Calculated properties

At the Stillinger-Weber (force field) level, Hg2SSe (Cm, No. 8) (+2.4% (001) biaxial strain, out-of-plane dimension fixed) shows a strain energy of 12.21 meV/atom and an average in-plane stress (tensile positive) of 2.936 GPa. According to LDA, Pb3ZrTi2O9 (Pmm2, No. 25) (uniaxial ε_[100] = +1.5%, ε⊥ = 0) has a strain energy of 2.153 meV/atom and a stress along the uniaxial loading direction (positive for tension) of 3.505 GPa. At the PBEsol level, wurtzite AlN (P63mc) (+2.25% shear strain between [0001] and [1-100]) shows a strain energy of 1.843 meV/atom and a τ_shear of 2.509 GPa. At the PBEsol level, Zn2SSe (R3m, No. 160) (+0.8% strain applied along the [0001] axis) shows a strain energy of 0.396 meV/atom and a stress along the uniaxial loading direction (positive for tension) of 0.860 GPa. According to LDA, MnVNP (Cc, No. 9) (+1.6% (001) biaxial strain) has a strain energy of 3.947 meV/atom and an average in-plane stress (tensile positive) of 3.742 GPa. According to PET-OMat-S (machine-learned potential), a sheet of Ge2TeSe (-1% uniaxial strain along a shortest lattice vector) has a strain energy of 0.268 meV/atom and a uniaxial membrane stress (negative in compression) of -0.217 N/m. At the PBEsol level, Al2TaNbO8 (Cm, No. 8) (+3.6% (001) biaxial strain) shows a strain energy of 33.68 meV/atom and an average in-plane stress (tensile positive) of 11.80 GPa. According to GFN1-xTB (tight binding), HfTi2V2N5 (R-3m, No. 166) (-0.8% strain applied along the [0001] axis) (remark: doubtful: it relaxed to a cell whose proportions differ from the given one's by over 8%) has a strain energy of 0.209 meV/atom and a stress along the uniaxial loading direction (positive for tension) of -2.411 GPa. At the LDA level, 24R-silicon carbide (+0.75% strain applied along the [0001] axis) shows a strain energy of 0.964 meV/atom and a stress along the uniaxial loading direction (positive for tension) of 4.075 GPa. At the PET-OMat-S (machine-learned potential) level, Ba2TiSnO6 (Fm-3m, No. 225) (+1.6% (001) biaxial strain, out-of-plane dimension fixed) shows a strain energy of 7.191 meV/atom and an average in-plane stress (tensile positive) of 4.982 GPa. At the CHGNet 0.3.0 (machine-learned potential) level, a freestanding sheet of ZrPtSe3Te (both in-plane lattice constants changed by +1%) shows a strain energy of 0.594 meV/atom and an average in-plane stress σ2D (+ tensile, − compressive) of 0.234 N/m. At the r2SCAN level, CsCl-type RuSi (Pm-3m) (+2.4% shear strain between [001] and [110]) shows a strain energy of 1.316 meV/atom and a τ_shear of 1.644 GPa.